DFT results

compound & symmetry & case & method & remark & calculated bandgap [eV] & measured \\
\hline
ZrTeSe$_4$ & P2/m & 2D form, 2-layer slab & rev-vdW-DF2 & - & 0.98 & - \\
(10$\bar{1}$0) Mg$_3$Y$_3$AuCu$_2$ surface & P$\bar{6}$2m & 19.2 Å thin film & v2-sregTM & - & 0.00 & - \\
Nb4TaAlMo2 & P4/mmm & - & MS1 & - & 0.00 & - \\
TiNb$_2$Ga$_3$ & P2/m & - & PBEsol+DMFT & - & 0.00 & - \\
(010) BaAgSbSe$_3$ surface & P2$_1$/m & 6.3 Å thin film & HSE & - & 1.31 & - \\
Ti$_3$Pd$_4$Sb$_4$ & I$\bar{4}$2m & - & M06-SX & - & 0.97 & - \\
MnPt2Al & P4/mmm & (110) surface, 12.1 Å film & HSE & not the ground state & 0.00 & - \\
(11$\bar{2}$0) Pd$_2$Cu$_7$ surface & P$\bar{3}$1m & 9.0 Å thin film & r²SCAN & - & 0.00 & - \\
Sn2HfSiO6 & R3 & - & HSE & - & 2.85 & - \\
Ca2MgCo2 & C2/m & - & HSE & - & 0.00 & - \\
Pt$_2$Zn$_4$AlSi & - & (11$\bar{2}$0) thin film, about 10 Å thick, orientation given in the ordered crystal's axes, with palladium in place of the outermost platinum & GGA-PBEsol & - & 0.00 & - \\
(001) SrAg$_2$GeS$_4$ surface & I222 & 7.6 Å thin film & GGA-PBEsol & - & 1.66 & bulk SrAg2GeS4 (tetragonal): band gap 1.73 eV \\
Mg$_3$La$_4$Sc & - & (110) thin film, ≈11 Å thick, La → Y substitution at the outermost La sites & HSE & - & 0.00 & - \\
(110) Au$_8$Sn surface & I4/mmm & 12.5 Å thin film & WC & - & 0.00 & - \\
Mg6Pd5Sn & Immm & - & HISS & - & 0.00 & - \\
(001) Rh$_5$CuAl$_6$ surface & Immm & 6.4 Å thin film & HSE & - & 0.00 & - \\
(100) TiNb$_4$ surface & C2/m & 6.7 Å thin film & HSE & - & 0.00 & - \\
Nb2RuTe4 & C2/m & (110) surface, 7.1 Å film & r²SCAN & - & 0.00 & - \\
platinum diselenide & R$\bar{3}$m & 2D form, 5-layer slab & rVV10 & - & 0.00 & PtSe2 (1T, P-3m1): band gap 1.79 eV (monolayer, scanning tunneling spectroscopy) \\
TiSnS$_2$Se$_2$ & Imm2 & - & r²SCAN & - & 0.00 & - \\
(100) MgHf$_2$Ni$_2$ surface & P4/mbm & 10.8 Å thin film & vdW-DF-cx & - & 0.00 & - \\
(100) Cs$_2$AgAuCl$_2$Br$_4$ surface & I4/mmm & 7.5 Å thin film & HSE & - & 2.25 & - \\
MoWSi$_2$Ge$_2$ & Cmmm & - & HSE & - & 0.00 & - \\
W$_2$Co$_3$Ni$_3$ & R32 & - & HISS & - & 0.00 & - \\
(11$\bar{2}$0) WMoGe$_2$ surface & P$\bar{6}$m2 & 11.1 Å thin film & HSE & - & 0.00 & - \\
VGaO3 & Cmcm & (110) surface, 9.0 Å film & GGA-PBEsol & not the ground state & 0.00 & - \\
TiV$_2$Mn & Immm & - & BEEF-vdW & - & 0.00 & - \\
Ru2Co3 & Immm & - & r²SCAN & - & 0.00 & - \\
(11$\bar{2}$0) CaMgAu$_2$ surface & R$\bar{3}$m & 7.0 Å thin film & DFT-LDA & - & 0.00 & - \\
(110) Y$_2$CuGa surface & Fm$\bar{3}$m & 9.9 Å thin film & r²SCAN & - & 0.00 & - \\
SrHOI & Pnma & (010) surface, 10.5 Å film & HSE & - & 4.35 & - \\
BaBePH & P3m1 & (11-20) surface, 9.9 Å film & HISS & - & 2.30 & - \\